Relaxed structures from a DFT study of Si2Cl6 adsorbed on Si-terminated CoSi2(111) precovered with 1.3 iPr-amd per nm²

They can include metastable forms and reference structures, such as a clean host or a free molecule. Learned potentials proposed many of the starting structures, and made any amorphous part.

A slab (C16Cl6Co48H34N4Si98), relaxed in rev-vdW-DF2 with the first 72 atoms held:
206
Lattice="13.1029 0 0 -6.5515 11.3475 0 0 0 32.5" pbc="T T F"
Si 4.368 0 6
Si 10.919 0 6
Si 1.092 1.891 6
Si 7.643 1.891 6
Si -2.184 3.783 6
Si 4.368 3.783 6
Si 1.092 5.674 6
Si 7.643 5.674 6
Si -2.184 7.565 6
Si 4.368 7.565 6
Si -5.46 9.456 6
Si 1.092 9.456 6
Co 2.184 0 6.772
Co 8.735 0 6.772
Co -1.092 1.891 6.772
Co 5.46 1.891 6.772
Co 2.184 3.783 6.772
Co 8.735 3.783 6.772
Co -1.092 5.674 6.772
Co 5.459 5.674 6.772
Co -4.368 7.565 6.772
Co 2.184 7.565 6.772
Co -1.092 9.456 6.772
Co 5.459 9.456 6.772
Si 0 0 7.544
Si 6.551 0 7.544
Si 3.276 1.891 7.544
Si 9.827 1.891 7.544
Si 0 3.783 7.544
Si 6.551 3.783 7.544
Si -3.276 5.674 7.544
Si 3.276 5.674 7.544
Si 0 7.565 7.544
Si 6.551 7.565 7.544
Si -3.276 9.456 7.544
Si 3.276 9.456 7.544
Si 2.184 0 9.088
Si 8.735 0 9.088
Si -1.092 1.891 9.088
Si 5.46 1.891 9.088
Si 2.184 3.783 9.088
Si 8.735 3.783 9.088
Si -1.092 5.674 9.088
Si 5.459 5.674 9.088
Si -4.368 7.565 9.088
Si 2.184 7.565 9.088
Si -1.092 9.456 9.088
Si 5.459 9.456 9.088
Co 0 0 9.861
Co 6.551 0 9.861
Co 3.276 1.891 9.861
Co 9.827 1.891 9.861
Co 0 3.783 9.861
Co 6.551 3.783 9.861
Co -3.276 5.674 9.861
Co 3.276 5.674 9.861
Co 0 7.565 9.861
Co 6.551 7.565 9.861
Co -3.276 9.456 9.861
Co 3.276 9.456 9.861
Si 4.368 0 10.633
Si 10.919 0 10.633
Si 1.092 1.891 10.633
Si 7.643 1.891 10.633
Si -2.184 3.783 10.633
Si 4.368 3.783 10.633
Si 1.092 5.674 10.633
Si 7.643 5.674 10.633
Si -2.184 7.565 10.633
Si 4.368 7.565 10.633
Si -5.46 9.456 10.633
Si 1.092 9.456 10.633
Si 0.011 0.002 12.187
Si 6.563 0.002 12.179
Si 3.277 1.901 12.182
Si 9.83 1.891 12.181
Si 0.003 3.784 12.182
Si 6.542 3.806 12.192
Si 3.267 5.666 12.182
Si 9.817 5.685 12.181
Si -0.008 7.547 12.192
Si 6.555 7.567 12.182
Si -3.277 9.453 12.182
Si 3.28 9.457 12.181
Co 4.377 0.004 12.909
Co 10.926 0.001 12.931
Co 1.099 1.902 12.944
Co 7.646 1.902 12.927
Co -2.185 3.792 12.922
Co 4.368 7.558 12.924
Co -5.453 9.45 12.947
Co 1.097 9.45 12.926
Co 4.349 3.788 12.961
Co 1.091 5.653 12.974
Co 7.642 5.7 12.976
Co -2.203 7.567 12.957
Si 2.195 0.003 13.692
Si 8.74 0.001 13.706
Si -1.09 1.9 13.7
Si 5.465 1.9 13.694
Si 8.729 3.795 13.688
Si -1.106 5.676 13.719
Si 5.447 5.676 13.729
Si 2.18 7.556 13.689
Si -1.086 9.453 13.69
Si 5.462 9.451 13.708
Si 2.183 3.776 13.79
Si -4.368 7.574 13.79
Si 4.411 0.004 15.191
Si 1.075 1.887 15.242
Si 7.666 1.892 15.234
Si 10.884 3.783 15.217
Si 4.336 7.569 15.22
Si 1.118 9.458 15.234
Si 7.627 9.459 15.247
Si 4.366 11.346 15.238
Si 4.344 3.782 15.283
Si 1.09 5.639 15.293
Si 7.638 5.714 15.295
Si -2.206 7.571 15.278
Co 2.189 0.001 15.984
Co 8.745 0 16.019
Co -1.094 1.912 16.008
Co 5.492 1.89 15.996
Co 8.732 3.796 15.975
Co -1.119 5.674 16.028
Co 5.434 5.682 16.043
Co 2.183 7.551 15.976
Co 5.46 9.434 16.02
Co -1.056 9.462 15.989
Co 2.173 3.715 16.174
Co -4.373 7.628 16.175
Si 13.085 -0.001 16.632
Si 3.362 1.804 16.616
Si -3.185 9.547 16.605
Si 6.566 0.003 16.691
Si 9.826 1.9 16.667
Si -0.1 3.817 16.713
Si 6.549 3.786 16.66
Si 3.271 5.648 16.745
Si -3.277 5.696 16.74
Si 6.459 7.54 16.743
Si -0.003 7.567 16.657
Si 3.276 9.451 16.674
N 1.225 3.776 18.059
N 7.817 7.569 18.067
H 1.188 1.714 18.172
H -5.269 9.633 18.192
N 2.628 5.606 18.532
N 9.188 5.714 18.529
C 1.546 4.923 18.826
C 8.119 6.413 18.831
C 1.168 2.519 18.925
H -2.382 4.417 18.858
H 4.167 6.894 18.871
C 7.82 8.823 18.94
H 8.541 3.084 19.083
H 1.995 8.226 19.106
H -1.009 2.524 19.158
H 3.316 2.628 19.212
H -3.118 8.667 19.177
H 5.652 8.87 19.232
C 9.867 4.771 19.467
C 3.314 6.535 19.478
C -0.107 2.301 19.747
H 0.324 6.407 19.724
C 2.411 2.389 19.788
H -0.319 4.762 19.831
H 6.911 4.94 19.775
H 6.245 6.579 19.819
C -4.009 8.92 19.773
C 6.575 9.061 19.801
C 9.093 3.536 19.918
C 0.593 5.353 19.896
C 7.164 6.001 19.908
C 2.545 7.767 19.939
H -0.158 1.229 20.001
H 2.506 1.35 20.141
Cl 5.838 2.219 20.058
Cl -0.441 9.638 20.148
H -3.886 9.954 20.132
H 6.56 10.129 20.076
H 9.82 2.794 20.281
H 4.467 4.88 20.318
H -2.087 6.418 20.334
H 3.278 8.503 20.303
Cl 2.475 11.268 20.515
H -0.117 2.862 20.693
H 2.376 3.043 20.675
H 8.404 3.749 20.745
C -2.684 5.556 20.661
C 3.868 5.735 20.66
H -4.041 8.259 20.655
H 6.573 8.483 20.736
H 1.855 7.552 20.766
H 1.004 5.267 20.914
H 7.568 6.129 20.926
H -2.051 4.894 21.271
H 3.063 5.359 21.307
H 9.611 5.918 21.313
H 4.501 6.39 21.278
Si 0.725 10.73 21.427
Si 6.083 1.331 21.885
Cl 4.261 0.878 22.722
Cl 1.124 9.641 23.125
Cl 7.093 2.584 23.167

A slab (C16Cl6Co48H34N4Si98), relaxed in rev-vdW-DF2 with the first 72 atoms held:
206
Lattice="13.1029 0 0 -6.5515 11.3475 0 0 0 32.5" pbc="T T F"
Si 4.368 0 6
Si 10.919 0 6
Si 1.092 1.891 6
Si 7.643 1.891 6
Si -2.184 3.783 6
Si 4.368 3.783 6
Si 1.092 5.674 6
Si 7.643 5.674 6
Si -2.184 7.565 6
Si 4.368 7.565 6
Si -5.46 9.456 6
Si 1.092 9.456 6
Co 2.184 0 6.772
Co 8.735 0 6.772
Co -1.092 1.891 6.772
Co 5.46 1.891 6.772
Co 2.184 3.783 6.772
Co 8.735 3.783 6.772
Co -1.092 5.674 6.772
Co 5.459 5.674 6.772
Co -4.368 7.565 6.772
Co 2.184 7.565 6.772
Co -1.092 9.456 6.772
Co 5.459 9.456 6.772
Si 0 0 7.544
Si 6.551 0 7.544
Si 3.276 1.891 7.544
Si 9.827 1.891 7.544
Si 0 3.783 7.544
Si 6.551 3.783 7.544
Si -3.276 5.674 7.544
Si 3.276 5.674 7.544
Si 0 7.565 7.544
Si 6.551 7.565 7.544
Si -3.276 9.456 7.544
Si 3.276 9.456 7.544
Si 2.184 0 9.088
Si 8.735 0 9.088
Si -1.092 1.891 9.088
Si 5.46 1.891 9.088
Si 2.184 3.783 9.088
Si 8.735 3.783 9.088
Si -1.092 5.674 9.088
Si 5.459 5.674 9.088
Si -4.368 7.565 9.088
Si 2.184 7.565 9.088
Si -1.092 9.456 9.088
Si 5.459 9.456 9.088
Co 0 0 9.861
Co 6.551 0 9.861
Co 3.276 1.891 9.861
Co 9.827 1.891 9.861
Co 0 3.783 9.861
Co 6.551 3.783 9.861
Co -3.276 5.674 9.861
Co 3.276 5.674 9.861
Co 0 7.565 9.861
Co 6.551 7.565 9.861
Co -3.276 9.456 9.861
Co 3.276 9.456 9.861
Si 4.368 0 10.633
Si 10.919 0 10.633
Si 1.092 1.891 10.633
Si 7.643 1.891 10.633
Si -2.184 3.783 10.633
Si 4.368 3.783 10.633
Si 1.092 5.674 10.633
Si 7.643 5.674 10.633
Si -2.184 7.565 10.633
Si 4.368 7.565 10.633
Si -5.46 9.456 10.633
Si 1.092 9.456 10.633
Si 13.098 0.003 12.17
Si 3.241 1.886 12.185
Si 9.828 1.897 12.176
Si 0.012 3.808 12.184
Si 6.545 3.779 12.176
Si 9.838 5.648 12.185
Si 3.271 5.678 12.17
Si 0.001 7.571 12.176
Si 6.518 7.56 12.185
Si -3.282 9.452 12.176
Si 3.289 9.483 12.185
Si 0.01 11.323 12.185
Co 7.639 1.886 12.917
Co 4.356 3.778 12.925
Co 7.643 5.671 12.92
Co -2.188 7.559 12.917
Co 7.632 9.452 12.925
Co -2.185 11.345 12.919
Co 10.935 0.042 12.971
Co 1.046 1.897 12.977
Co -2.16 3.754 12.973
Co 1.106 5.715 12.97
Co 4.325 7.572 12.975
Co 1.116 9.428 12.97
Si 8.737 0.004 13.695
Si 5.451 1.883 13.689
Si 2.181 3.791 13.672
Si 8.732 3.776 13.694
Si -1.091 5.677 13.698
Si 5.451 5.668 13.673
Si 8.727 7.558 13.69
Si -1.095 9.449 13.693
Si 5.458 9.466 13.678
Si -4.377 11.342 13.675
Si -1.09 1.897 13.839
Si 2.188 7.571 13.836
Si 7.608 1.885 15.207
Si 4.375 3.755 15.24
Si 7.647 5.66 15.224
Si -2.218 7.558 15.208
Si 7.651 9.429 15.24
Si -2.182 11.332 15.224
Si 10.962 0.05 15.286
Si 1.048 1.856 15.307
Si 10.921 3.757 15.284
Si 1.131 5.721 15.283
Si 4.333 7.534 15.302
Si 1.095 9.431 15.28
Co 2.182 3.761 15.941
Co 5.462 5.649 15.949
Co 5.455 1.869 16
Co 8.734 3.772 15.995
Co -1.097 5.662 15.992
Co 8.732 7.544 16
Co -1.092 9.446 15.994
Co 5.463 9.44 15.953
Co -4.369 11.321 15.951
Co 2.179 11.336 15.987
Co 11.997 1.89 16.41
Co 2.177 7.565 16.392
Si 3.274 1.859 16.63
Si 9.702 1.872 16.628
Si 0.067 3.857 16.601
Si -0.12 7.547 16.627
Si 6.551 7.536 16.639
Si 3.345 9.532 16.592
Si 6.543 0.003 16.675
Si 6.559 3.766 16.661
Si 3.301 5.602 16.735
Si 9.816 5.678 16.68
Si -3.267 9.439 16.659
Si 6.578 11.278 16.76
H 10.907 3.696 18.241
H 1.126 9.385 18.234
H 4.317 3.873 18.344
N 2.207 7.653 18.434
H -5.439 9.6 18.376
N -1.095 1.981 18.456
N 3.335 5.646 18.543
N -6.487 11.335 18.572
C 11.281 3.12 19.102
C 1.504 8.799 19.087
C -0.488 1.055 19.192
H 2.061 3.396 19.192
C 3.942 4.462 19.201
C 2.795 6.714 19.169
H 3.29 10.04 19.249
C -5.801 10.195 19.234
H 9.473 1.908 19.334
H -0.052 4.386 19.312
H -0.309 7.604 19.307
H 5.501 8.992 19.343
H -3.948 11.309 19.447
H 5.815 5.51 19.554
C 10.019 2.7 19.872
C 2.903 3.564 19.879
H 9.345 3.568 19.944
C -0.955 4.118 19.883
C 0.244 8.38 19.86
H -0.425 9.249 19.949
C 2.406 9.777 19.853
H -1.537 5.045 20.014
C 6.352 9.258 19.989
C -4.539 10.575 20.016
H 1.845 10.71 20.02
H 3.359 2.587 20.098
H 5.779 3.834 20.136
C 5.184 4.756 20.051
H -3.917 9.674 20.14
H 6.893 8.33 20.236
Cl 5.658 0.748 20.3
C -0.327 1.181 20.686
C 2.952 6.82 20.665
H 2.516 3.971 20.825
H 2.751 9.407 20.827
H 0.627 1.689 20.904
H 10.214 2.343 20.894
H -0.649 3.765 20.877
H 3.945 7.24 20.893
H 0.439 7.999 20.872
H 5.964 9.677 20.929
H -4.744 10.978 21.017
H 11.973 1.759 21.14
H 4.951 5.098 21.069
H 2.891 5.837 21.138
H 2.2 7.461 21.119
H 12.803 0.201 21.167
Si 5.701 1.034 22.325
Cl 7.309 2.211 22.808
Cl -2.083 9.033 22.78
Cl 3.973 1.955 22.947
Cl 1.167 9.569 23.42
Si -0.72 10.369 23.524
Cl -1.151 10.756 25.49

A slab (C16Cl6Co48H34N4Si98), relaxed in rev-vdW-DF2 with the first 72 atoms held:
206
Lattice="13.1029 0 0 -6.5515 11.3475 0 0 0 32.5" pbc="T T F"
Si 4.368 0 6
Si 10.919 0 6
Si 1.092 1.891 6
Si 7.643 1.891 6
Si -2.184 3.783 6
Si 4.368 3.783 6
Si 1.092 5.674 6
Si 7.643 5.674 6
Si -2.184 7.565 6
Si 4.368 7.565 6
Si -5.46 9.456 6
Si 1.092 9.456 6
Co 2.184 0 6.772
Co 8.735 0 6.772
Co -1.092 1.891 6.772
Co 5.46 1.891 6.772
Co 2.184 3.783 6.772
Co 8.735 3.783 6.772
Co -1.092 5.674 6.772
Co 5.459 5.674 6.772
Co -4.368 7.565 6.772
Co 2.184 7.565 6.772
Co -1.092 9.456 6.772
Co 5.459 9.456 6.772
Si 0 0 7.544
Si 6.551 0 7.544
Si 3.276 1.891 7.544
Si 9.827 1.891 7.544
Si 0 3.783 7.544
Si 6.551 3.783 7.544
Si -3.276 5.674 7.544
Si 3.276 5.674 7.544
Si 0 7.565 7.544
Si 6.551 7.565 7.544
Si -3.276 9.456 7.544
Si 3.276 9.456 7.544
Si 2.184 0 9.088
Si 8.735 0 9.088
Si -1.092 1.891 9.088
Si 5.46 1.891 9.088
Si 2.184 3.783 9.088
Si 8.735 3.783 9.088
Si -1.092 5.674 9.088
Si 5.459 5.674 9.088
Si -4.368 7.565 9.088
Si 2.184 7.565 9.088
Si -1.092 9.456 9.088
Si 5.459 9.456 9.088
Co 0 0 9.861
Co 6.551 0 9.861
Co 3.276 1.891 9.861
Co 9.827 1.891 9.861
Co 0 3.783 9.861
Co 6.551 3.783 9.861
Co -3.276 5.674 9.861
Co 3.276 5.674 9.861
Co 0 7.565 9.861
Co 6.551 7.565 9.861
Co -3.276 9.456 9.861
Co 3.276 9.456 9.861
Si 4.368 0 10.633
Si 10.919 0 10.633
Si 1.092 1.891 10.633
Si 7.643 1.891 10.633
Si -2.184 3.783 10.633
Si 4.368 3.783 10.633
Si 1.092 5.674 10.633
Si 7.643 5.674 10.633
Si -2.184 7.565 10.633
Si 4.368 7.565 10.633
Si -5.46 9.456 10.633
Si 1.092 9.456 10.633
Si 0.019 0.003 12.19
Si 6.56 0.002 12.177
Si 3.277 1.903 12.182
Si 9.835 1.89 12.181
Si 0.005 3.782 12.183
Si 6.541 3.807 12.191
Si 3.266 5.668 12.182
Si 9.818 5.681 12.182
Si -0.011 7.545 12.191
Si 6.558 7.568 12.183
Si -3.276 9.449 12.182
Si 3.285 9.46 12.18
Co 4.374 0.002 12.906
Co 10.935 0.002 12.932
Co 7.646 1.9 12.92
Co -2.179 3.789 12.924
Co 4.374 7.559 12.924
Co 1.096 9.453 12.918
Co 1.103 1.906 12.954
Co 4.349 3.791 12.96
Co 1.088 5.652 12.974
Co 7.641 5.7 12.976
Co -2.204 7.561 12.958
Co -5.448 9.446 12.954
Si 2.195 0.003 13.695
Si 8.746 0.002 13.696
Si -1.084 1.899 13.713
Si 5.463 1.901 13.686
Si 8.732 3.792 13.675
Si -1.107 5.673 13.733
Si 5.447 5.678 13.736
Si 2.181 7.558 13.671
Si -1.087 9.451 13.682
Si 5.468 9.453 13.714
Si 2.185 3.782 13.798
Si -4.366 7.569 13.799
Si 4.408 0.001 15.187
Si 10.932 0.001 15.241
Si 7.666 1.886 15.223
Si 10.888 3.777 15.221
Si 4.338 7.573 15.221
Si 1.116 9.464 15.22
Si 1.087 1.899 15.259
Si 4.346 3.79 15.279
Si 1.085 5.641 15.293
Si 7.637 5.708 15.295
Si -2.207 7.559 15.279
Si 7.639 9.45 15.261
Co 2.177 7.565 15.945
Co 2.196 0 15.986
Co 8.753 0 16.005
Co -1.081 1.909 16.028
Co 5.491 1.887 15.983
Co 8.728 3.782 15.952
Co 5.471 9.438 16.029
Co -1.059 9.459 15.979
Co -1.121 5.659 16.052
Co 5.433 5.689 16.056
Co 2.189 3.748 16.192
Co -4.361 7.601 16.195
Si 3.362 1.812 16.606
Si 6.542 3.783 16.64
Si -0.009 7.566 16.634
Si -3.187 9.539 16.608
Si 6.575 -0.001 16.658
Si 13.101 0 16.654
Si 9.832 1.895 16.661
Si -0.091 3.803 16.749
Si 3.281 9.454 16.657
Si 3.267 5.686 16.762
Si 9.818 5.664 16.766
Si 6.462 7.548 16.754
N 1.26 3.827 18.069
N 7.817 7.525 18.076
H 1.375 1.768 18.244
H -5.174 9.585 18.248
N 9.065 5.58 18.525
N 2.514 5.769 18.518
H 10.45 4.114 18.828
C 1.472 5.027 18.805
C 8.028 6.327 18.814
H 3.905 7.229 18.82
C 1.333 2.599 18.969
H 8.115 3.005 18.966
H 1.577 8.349 18.961
C 7.884 8.756 18.975
H 3.498 2.846 19.172
H -3.051 8.538 19.189
H -0.826 2.448 19.294
H 5.723 8.9 19.287
C 9.621 4.528 19.432
C 3.075 6.818 19.425
H -0.424 4.779 19.736
H 6.698 4.905 19.678
H 0.142 6.453 19.664
H 6.133 6.58 19.747
Cl 5.433 0.066 19.794
C 2.619 2.597 19.789
C 8.722 3.348 19.816
C 0.456 5.414 19.836
C 7.013 5.944 19.848
C 2.18 8 19.812
C -3.938 8.766 19.803
C 0.113 2.325 19.855
C 6.658 9.031 19.852
H 9.374 2.51 20.11
H 2.835 8.832 20.113
H 0.161 1.269 20.168
H 2.776 1.592 20.208
H -3.796 9.768 20.236
H 6.699 10.089 20.157
H 4.305 5.291 20.386
H -2.251 6.052 20.402
H 2.567 3.306 20.631
H -3.985 8.045 20.635
H 8.067 3.572 20.669
C -2.889 5.2 20.675
C 3.667 6.14 20.664
H 1.522 7.773 20.662
H 0.093 2.936 20.77
H 6.636 8.426 20.771
H 0.837 5.336 20.869
H 7.396 6.024 20.88
H -2.286 4.467 21.232
H 4.268 6.87 21.227
H 2.88 5.775 21.34
H 9.426 5.559 21.353
Si -0.419 11.042 21.666
Cl 1.614 11.307 21.733
Cl -0.873 9.117 22.235
Cl 5.409 3.112 22.446
Si 5.119 1.198 23.142
Cl 3.102 0.814 23.221
Cl 5.905 1.045 25.03

A slab (C16Cl6Co48H34N4Si98), relaxed in rev-vdW-DF2 with the first 72 atoms held:
206
Lattice="13.1029 0 0 -6.5515 11.3475 0 0 0 32.5" pbc="T T F"
Si 4.368 0 6
Si 10.919 0 6
Si 1.092 1.891 6
Si 7.643 1.891 6
Si -2.184 3.783 6
Si 4.368 3.783 6
Si 1.092 5.674 6
Si 7.643 5.674 6
Si -2.184 7.565 6
Si 4.368 7.565 6
Si -5.46 9.456 6
Si 1.092 9.456 6
Co 2.184 0 6.772
Co 8.735 0 6.772
Co -1.092 1.891 6.772
Co 5.46 1.891 6.772
Co 2.184 3.783 6.772
Co 8.735 3.783 6.772
Co -1.092 5.674 6.772
Co 5.459 5.674 6.772
Co -4.368 7.565 6.772
Co 2.184 7.565 6.772
Co -1.092 9.456 6.772
Co 5.459 9.456 6.772
Si 0 0 7.544
Si 6.551 0 7.544
Si 3.276 1.891 7.544
Si 9.827 1.891 7.544
Si 0 3.783 7.544
Si 6.551 3.783 7.544
Si -3.276 5.674 7.544
Si 3.276 5.674 7.544
Si 0 7.565 7.544
Si 6.551 7.565 7.544
Si -3.276 9.456 7.544
Si 3.276 9.456 7.544
Si 2.184 0 9.088
Si 8.735 0 9.088
Si -1.092 1.891 9.088
Si 5.46 1.891 9.088
Si 2.184 3.783 9.088
Si 8.735 3.783 9.088
Si -1.092 5.674 9.088
Si 5.459 5.674 9.088
Si -4.368 7.565 9.088
Si 2.184 7.565 9.088
Si -1.092 9.456 9.088
Si 5.459 9.456 9.088
Co 0 0 9.861
Co 6.551 0 9.861
Co 3.276 1.891 9.861
Co 9.827 1.891 9.861
Co 0 3.783 9.861
Co 6.551 3.783 9.861
Co -3.276 5.674 9.861
Co 3.276 5.674 9.861
Co 0 7.565 9.861
Co 6.551 7.565 9.861
Co -3.276 9.456 9.861
Co 3.276 9.456 9.861
Si 4.368 0 10.633
Si 10.919 0 10.633
Si 1.092 1.891 10.633
Si 7.643 1.891 10.633
Si -2.184 3.783 10.633
Si 4.368 3.783 10.633
Si 1.092 5.674 10.633
Si 7.643 5.674 10.633
Si -2.184 7.565 10.633
Si 4.368 7.565 10.633
Si -5.46 9.456 10.633
Si 1.092 9.456 10.633
Si 13.099 0.004 12.17
Si 3.241 1.886 12.186
Si 9.828 1.899 12.176
Si 0.012 3.809 12.184
Si 6.545 3.781 12.176
Si 9.838 5.649 12.186
Si 3.27 5.679 12.171
Si 0.001 7.571 12.176
Si 6.519 7.56 12.185
Si -3.281 9.453 12.176
Si 3.289 9.484 12.185
Si 0.009 11.324 12.185
Co 7.639 1.888 12.916
Co 4.355 3.779 12.925
Co 7.643 5.672 12.92
Co -2.187 7.559 12.918
Co 7.633 9.453 12.924
Co -2.184 11.346 12.92
Co 10.935 0.044 12.97
Co 1.047 1.897 12.977
Co -2.16 3.755 12.974
Co 1.104 5.715 12.971
Co 4.325 7.572 12.973
Co 1.115 9.429 12.968
Si 8.737 0.005 13.691
Si 5.451 1.885 13.69
Si 2.18 3.792 13.674
Si 8.732 3.777 13.696
Si -1.091 5.678 13.702
Si 5.45 5.669 13.674
Si 8.727 7.558 13.69
Si -1.095 9.45 13.695
Si 5.458 9.466 13.674
Si -4.377 11.342 13.675
Si -1.089 1.899 13.839
Si 2.186 7.572 13.835
Si 7.608 1.888 15.206
Si 4.374 3.756 15.24
Si 7.644 5.661 15.225
Si -2.216 7.558 15.209
Si 7.653 9.431 15.239
Si -2.182 11.334 15.225
Si 10.964 0.053 15.285
Si 1.049 1.858 15.308
Si 10.922 3.758 15.286
Si 1.13 5.723 15.285
Si 4.333 7.534 15.299
Si 1.091 9.433 15.277
Co 2.182 3.762 15.944
Co 5.464 9.441 15.947
Co 5.455 1.871 16.002
Co 8.733 3.774 15.997
Co -1.097 5.663 15.999
Co 5.458 5.651 15.951
Co 8.732 7.544 15.999
Co -1.092 9.447 15.998
Co -4.368 11.324 15.951
Co 2.179 11.339 15.981
Co 11.999 1.889 16.413
Co 2.174 7.57 16.383
Si 3.274 1.863 16.636
Si 9.702 1.873 16.629
Si 0.069 3.857 16.605
Si -0.124 7.549 16.64
Si 6.55 7.538 16.637
Si 3.346 9.533 16.574
Si 6.543 0.006 16.673
Si 6.558 3.768 16.662
Si 3.295 5.606 16.739
Si 9.815 5.679 16.682
Si -3.268 9.44 16.657
Si 6.58 11.277 16.761
H 10.934 3.704 18.243
H 1.179 9.437 18.201
H 4.36 3.922 18.364
N 2.172 7.661 18.425
H -5.409 9.61 18.373
N -1.104 1.967 18.459
N 3.293 5.65 18.548
N -6.495 11.322 18.573
C 11.29 3.118 19.104
C 1.536 8.854 19.063
C -0.506 1.036 19.195
C 3.979 4.516 19.217
C 2.748 6.721 19.167
H 3.437 9.919 19.203
C -5.787 10.193 19.233
H 9.464 1.933 19.339
H 2.202 3.283 19.275
H 0.002 4.313 19.34
H 5.551 8.937 19.332
H 5.808 5.66 19.425
H -0.281 7.695 19.464
H -3.952 11.339 19.452
H -0.407 9.426 19.815
C 2.515 9.783 19.791
C 10.013 2.729 19.867
H 9.348 3.607 19.91
C -0.924 4.09 19.893
C 0.265 8.556 19.882
H 2.05 10.776 19.89
C 3.021 3.571 19.952
C 5.226 4.926 20.005
H -1.47 5.04 20.003
C 6.389 9.229 19.983
C -4.537 10.599 20.021
H 5.864 4.042 20.15
H 3.565 2.655 20.233
H 6.956 8.318 20.234
H -3.903 9.709 20.16
Cl 6.249 1.204 20.303
C -0.374 1.148 20.693
C 2.866 6.832 20.666
H 2.791 9.434 20.795
H 0.563 1.673 20.937
H 10.189 2.394 20.901
H -0.655 3.734 20.897
H 2.587 3.995 20.869
H 3.811 7.336 20.922
H 0.454 8.365 20.949
H 5.981 9.638 20.92
H 5.006 5.345 20.995
H -4.759 11.008 21.016
H 11.904 1.703 21.137
H 2.877 5.848 21.137
H 2.047 7.407 21.097
H 12.767 0.163 21.162
Si 6.248 0.847 22.318
Cl -1.899 10.998 22.793
Cl 7.542 4.144 22.895
Cl 1.438 11.262 22.881
Cl 4.271 3.665 23.476
Si 6.137 2.82 23.581
Cl 6.533 2.363 25.54
